1. amorphous In-Zn oxide (In:Zn = 1:1), In atom (bonded to 5 O; 2.66 Å from the defect) at an O vacancy (charge +2; the missing O was bonded to 4 In; nearest metals In at 1.7 Å, In at 2.5 Å, In at 2.7 Å, In at 2.7 Å and Zn at 3.5 Å): HSE06 on r2SCAN geometries (remark: such values missed their lab check, which had only other elements; a learned potential made the glass; the structure isn't a minimum in HSE06; the sign means little, as η is near 1) C_Q(¹¹⁵In) -219 MHz